Compound  Symmetry  Case  measured  Theory  Remark  Result
3C-CSi  F-43m  molybdenum-on-carbon substitution  -  DFT-HSE06  less sure for a partly filled d or f shell  (2+/+) double donor level above the valence band 1.18 eV; (2+/+) double donor level below the conduction band 1.05 eV; (+/0) donor level above the valence band 1.80 eV; (+/0) donor level below the conduction band 0.43 eV
Si(100)-(2×1):H,OH (one of each per dimer, OH at the same end of every dimer in a row)  -  band of the Hf-N stretch of N bonded to two C and Hf (mixed with the rock of CH3 bonded to N; 3 modes per cell) at the reacting site after the step O-H* + Hf(NEtMe)4 → O-Hf(NEtMe)3* + HNEtMe, 1.2 nm² cell  -  r2SCAN+rVV10  the product may have lower forms  average interatomic distance in the bonds that stretch 2.033 Å; k$_∥$ (Cartesian, interatomic, along the bond) 18.1 eV/Å²; participation of the named motion in the band 32 %
Pca2_1 Hf$_{0.5}$Zr$_{0.5}$O$_2$ (010) slab in vacuum (6 cation layers)  -  polar axis c, Hf and Zr in alternate planes, with 1 H2O taken up on each face per 27 Å² cell  -  HSE06 on r2SCAN+rVV10 geometries  not checked against measurements; sensitive to the arrangement of H; the k-mesh can miss a band edge  bulk-referenced electron affinity (average of the two surfaces) 1.94 eV
the aqueous cleavage of the Si-O bond of Si(OSiH3)2(OH)-OSiH3 (a cluster model of SiO2) by HCl  -  3 further explicit waters, etchant at 1 mol/L, its parts already together, direct path with no adduct  -  LC-ωPBE-D3(BJ)/SMD//B3LYP-D4  this method missed its lab check; the change with temperature is unreliable  decadic logarithm of the Eyring–Polanyi rate per bond in s⁻¹ at 80 °C with the pre-formed etchant complex at 1 mol dm⁻³ -1.7
amorphous HfO$_2$ sandwiched between TiN(001) electrodes with 5.2 additional O atoms/nm²  -  O atom (bonded to 1 Ti at 1.87 Å and 2 Hf at 2.18 to 2.20 Å; 2.8 Å from the defect's centre; 2.1 Å into the amorphous HfO2 from the electrode's outer plane) at Cl on N's site (in the electrode's outer plane) in a stack  -  PBEsol ΔSCF on r2SCAN geometries  atoms' shifts narrowly missed their lab check; one small model of the interface; the stack has a lower, rebuilt form; includes a wider rearrangement of the stack; atoms move off their sites; the oxide's binding energies are probably too high  O 1s core-level binding energy referenced to E$_F$ and calibrated against one experimental peak 530.31 eV
cubic C  Fd-3m  glide on (111) with slip vector 1/2[1-10], in the shuffle set, under 3% compressive strain along the plane's normal, counting the work against that constant stress  -  LDA on r2SCAN geometries  not checked against measurements  unstable SFE with both in-plane and out-of-plane relaxation 10174 mJ/m²
amorphous In-Ga-O with In:Ga = 1:1  -  O atom (neighbours Ga at 1.88 Å (which has 4 O), Ga at 1.90 Å (4 O), In at 2.09 Å (5 O); 2.52 Å from the defect) at interstitial H (charge -1; as H on metal; nearest metals Ga at 1.6 Å, In at 1.9 Å, Ga at 2.7 Å, In at 2.9 Å and Ga at 3.0 Å)  -  DFT-r2SCAN  such values missed their lab check; a learned potential made the glass; usually not the lowest form at this charge  C_Q (e²qQ/h) of ¹⁷O 5.85 MHz; EFG tensor asymmetry 0.20
gaseous methanol (MeOH)  -  C atom (bonded to 3 H and O), isolated molecule  -  r2SCAN ΔSCF on r2SCAN+rVV10 geometries  -  C 1s binding energy (referenced to the vacuum level, calibrated to one measured line) 292.50 eV; E$_B$(C 1s) − E$_B$(C 1s of C bonded to 4 H in gas-phase CH$_4$) 1.66 eV; initial-state term of ΔE$_B$(C 1s) relative to C attached to 4 H in CH$_4$ gas 1.70 eV; C 1s final-state shift (screening part only) vs. C bonded to 4 H in CH$_4$(g) -0.04 eV
a stack of HfO2/SiO2 on Si0.75Ge0.25(001) strained to Si  -  interface 2, the first interface of SiO2 with HfO2  -  TASK  one small model of the interface; the alloy is an ordered stand-in; the same calculation in HSE06 missed its lab check  valence band offset, VBM of amorphous SiO$_2$ minus VBM of amorphous HfO$_2$ -0.33 eV; conduction band minimum of amorphous HfO$_2$ relative to the conduction band minimum of amorphous SiO$_2$ -2.85 eV
6-cation-layer rutile (P42/mnm) TiO$_2$(100) slab in vacuum  -  2×2 cell, with 5 H2O taken up on each face per 54 Å² cell  -  one-shot HSE06 on r2SCAN+rVV10 orbitals and geometries  this method missed its lab check; some molecules are loosely bound and turn easily; sensitive to the arrangement of H; the k-mesh can miss a band edge  ionisation energy from the bulk band edge (mean of both faces) 7.00 eV
AlB2-type B$_2$Hf  -  -  formation enthalpy = -80 kcal/mol (298 K)  optB88-vdW//rev-vdW-DF2  not checked against measurements  formation energy per atom -1.0 eV atom⁻¹
beta-N$_4$Si$_3$  P6$_3$/m  carbon-on-nitrogen substitution neighboring a boron-on-silicon substitution, charge -1, spin 1/2, on the N site with 3 Si at a mean 1.73 Å, about Cs symmetry, nucleus: N with 1 B at 1.62 Å and 2 Si at 1.71 to 1.72 Å, 2.65 Å from the atom with the most spin, mean of 2 alike  -  r2SCAN on HSE06 geometries  in a test radical the isotropic part was over 25% off the all-electron value  ¹⁴N isotropic hyperfine coupling constant 7.82 MHz; ¹⁴N dipolar HFCC A$_{dip}$ (A∥ = A$_{iso}$ + 2A_dip) 1.23 MHz
adlayer of CH$_3$O on the Al-terminated (110) surface of Al$_3$Ti  -  1.4 nm² cell  -  rev-vdW-DF2  -  work function at a coverage of 0.7 per nm² 4.00 eV; average net Bader charge on each adsorbate at 0.7 nm^-2 -0.97 e; work function at a coverage of 2.9 per nm² 3.44 eV; average net Bader charge on each adsorbate at 2.9 nm^-2 -0.96 e; work function at a coverage of 4.3 per nm² 3.02 eV; average net Bader charge on each adsorbate at 4.3 nm^-2 -0.97 e
clean Cu(111) surface  -  bis(cyclopentadienyl)cobalt adsorbed on a full inhibitor layer of acetylacetone (enol) (bound by Hacac → C5H7O2* + ½ H2; 2.7 per nm²), 1.48 nm² cell  -  r2SCAN+rVV10  the inhibitors move aside, over an unknown barrier  shortest C–Cu distance between the molecule and the surface (C in the molecule, Cu in the surface) 2.44 Å; vertical position of the precursor's Co atom relative to the topmost non-hydrogen atom of the unperturbed layer, positive above 0.6 Å; adsorbate net charge from Bader analysis 0.10 e
bare monoclinic-phase HfO$_2$ (001) substrate  -  surface Hf atom (bonded to 6 O; 0.9 Å below the adsorbate-free surface's top heavy atom) beside reacted acetylacetone (enol) (split into C5H7O2 (on Hf) and H (on O)), coverage 0.95 per nm²  -  r2SCAN+rVV10  the surface is metastable, as it has a lower form; other products may be lower  shortest Hf–O bond 2.04 Å; maximum bond distance r$_{max}$(Hf–O) 2.22 Å
gas-phase reaction AlMe3 + H2O → AlMe2(OH) + CH4  -  -  -  r2SCAN-D4//PBE0-D3(BJ)  not checked against measurements; the reactants first form a complex; the barrier from the reactants' complex may be much higher  Δ‡H (one step, 298 K, from separated reactants) -31.8 kJ/mol
tetragonal CuTi$_2$  I4/mmm  r2SCAN structure  -  PBEsol + Boltzmann transport with a constant relaxation time  the same calculation in r2SCAN missed its lab check on Hall coefficients for a constant mean free path  ordinary Hall coefficient for B ∥ a and ω$_{cτ}$ ≪ 1 at 295 K (R$_H$ < 0 for electrons) 5.93 ×10⁻¹⁰ m³/C; normal Hall coefficient at 295 K in a weak magnetic field parallel to c (negative for n-type conduction) 0.660 ×10⁻¹⁰ m³/C; direction-averaged ordinary low-field Hall coefficient R$_H$ at 295 K (negative for electrons) 4.18 ×10⁻¹⁰ m³/C
orthorhombic Cu2GeSe3  Imm2  r2SCAN structure, axes a < c < b  -  r2SCAN+SOC  it has a gap, or nearly one, in some functional, so may be no metal  specific Sharvin conductance, (001) plane 0.0509 ×10¹⁵ S/m²; specific Sharvin conductance, (100) plane 0.0814 ×10¹⁵ S/m²; specific Sharvin conductance, (010) plane 0.0314 ×10¹⁵ S/m²; specific Sharvin conductance, (110) plane 0.0783 ×10¹⁵ S/m²; specific Sharvin conductance, (101) plane 0.0748 ×10¹⁵ S/m²; specific Sharvin conductance, (011) plane 0.0486 ×10¹⁵ S/m²
CoSi$_2$(111) (bare, Si-Co-Si termination)  -  surface Si atom (bonded to 3 Co and 3 Si, and to C of the adsorbate; level with the adsorbate-free surface's top heavy atom) beside reacted GaEt3 (split into C4H10Ga (on Co and Si) and C2H5 (on Si)), coverage 0.91 per nm²  -  RPBE ΔSCF on r2SCAN+rVV10 geometries  its lab check passed, but had no case like this; other products may be lower  Si 2p3/2 core-level binding energy relative to E$_F$ (calibrated against one experimental peak) 99.02 eV; silicon 2p3/2 core-electron binding energy shift (ΔCEBE) from the same level in the substrate -0.48 eV
Σ31 (7-32)[11-2] symmetric tilt grain boundary in bcc Ta  -  -  -  RPBE  not checked against measurements  separation energy 3.86 J m⁻²
amorphous InGaZnO4 of low density (5.24 g/cm³)  -  Ga atom (bonded to 4 O; 2.65 Å from the defect) at an O vacancy (charge +2; the missing O was bonded to 2 Ga and 1 Zn; nearest metals Zn at 1.7 Å, Ga at 2.6 Å, Ga at 2.8 Å, Ga at 3.6 Å and Ga at 3.7 Å)  -  DFT-r2SCAN  not checked against measurements; a learned potential made the glass; includes a lasting rearrangement of the glass; without the cell's charged background, about 0.2 eV higher per unit of positive charge; with the core hole its sign may differ  initial-state Ga 1s core-level binding energy shift relative to the Ga average in the defect-free film 0.11 eV; initial-state Ga 1s core-level shift (CLS) from the same atom's binding energy in the pristine structure 0.25 eV
first intermediate in the aqueous cleavage of the Si-O bond of Si(OH)3-OHf(OH)3 (a cluster model of a silicate of Hf) by HF with H3O⁺  -  3 further explicit waters, etchant at 1 mol/L, its parts already together, associative path; at this point: adduct  -  ωB97M-V/SMD//B3LYP-D4  -  bond order (Wiberg) of the Si–O linkage to the departing fragment 0.69; IAO net charge q(Si) of the central atom 1.90 e; IAO charge on the leaving O -0.90 e; Wiberg bond index of the newly formed Si–F bond 0.43
an adlayer of OH on Si-terminated C54-TiSi2(111)  -  1.36 nm² cell  -  optB88-vdW//rev-vdW-DF2  not checked against measurements; the surface itself rearranges; at best metastable in rev-vdW-DF2; lies above a mixture of thinner and denser layers in rev-vdW-DF2; may be far too high, as forms that rebuild the surface were set aside  ΔE$_f$ per adsorbate at 16.1 nm^-2 vs. H$_2$O(g) and H$_2$(g), mean -1.03 eV
cubic AlRu  Pm-3m  isolated [100] nanowire with a diameter of 1.47 nm, made, 38 atoms per repeat, as Al19Ru19  -  DFT-r2SCAN  magnetic here, unlike the bulk, perhaps spuriously; functionals differ widely on its moments  g(E$_F$), electronic density of states per atom at the Fermi level 0.684 states/(eV atom)